Simulation summary

- InGaZnO4 (space group R3m) with 4% Sb substitution on the Zn sublattice (4.9×10²⁰ cm⁻³), Ga and Zn on separate crystal planes, periodically arranged neutral dopants, cell fixed to the undoped r2SCAN one, site point group m, spin-orbit interaction omitted: TASK on r2SCAN geometries (remark: the same calculation in HSE06 missed its lab check) Fermi level above the valence band edge 3.450 eV, rise of the absorption edge 0.788 eV, optical effective mass of the electrons 0.402 m_e, unscreened plasma energy 1.30 eV
- Se-doped InAlP2 (P4̅m2), 6.25% Se_P, 1.4×10²¹ cm⁻³, non-SOC calculation, ordered alloy host at its undoped r2SCAN lattice constants, periodic neutral impurity array: r²SCAN (remark: the same calculation in HSE06 missed its lab check; the sampled k-points may miss some valleys) Fermi level above the valence band edge 2.312 eV, optical effective mass of the electrons 0.439 m_e, unscreened plasma energy 2.07 eV
- ZnO (space group P6_3mc) doped with 5.9×10²⁰ cm⁻³ of P replacing 1.39% of the Zn atoms, neutral dopants in a periodic supercell, lattice constants fixed at the undoped r2SCAN values, 3m site symmetry, without SOC: TASK on r2SCAN geometries (remark: the same calculation in HSE06 missed its lab check; the Fermi level is uncertain) Fermi level above the valence band edge 3.306 eV, rise of the absorption edge 1.424 eV
- InGaZnO4 (space group R3m) with 4% Si substitution on the Zn sublattice (4.9×10²⁰ cm⁻³), Ga and Zn on separate crystal planes, periodically arranged neutral dopants, cell fixed to the undoped r2SCAN one, site point group m, spin-orbit interaction omitted: LAK on r2SCAN geometries (remark: the same calculation in HSE06 missed its lab check) Fermi level above the valence band edge 3.047 eV, rise of the absorption edge 1.079 eV, optical effective mass of the electrons 0.421 m_e, unscreened plasma energy 1.79 eV
- S-doped BAs (F-43m, 6.25% of As sites substituted, 2.3×10²¹ cm⁻³), periodic dopants in charge state q = 0, undoped lattice parameters from r2SCAN, w/o SOC: LAK on r2SCAN geometries (remark: the same calculation in HSE06 missed its lab check; the Fermi level is uncertain) Fermi level above the valence band edge 2.114 eV
- ZnO (P63mc) with Bi on 2.78% of the Zn sites (1.2×10²¹ cm⁻³), periodic array of neutral dopants, at the undoped r2SCAN lattice, no spin-orbit coupling: HSE06 on r2SCAN geometries (remark: this method missed its lab check) Fermi level above the valence band edge 3.673 eV, rise of the absorption edge 1.304 eV, optical effective mass of the electrons 0.486 m_e, unscreened plasma energy 1.83 eV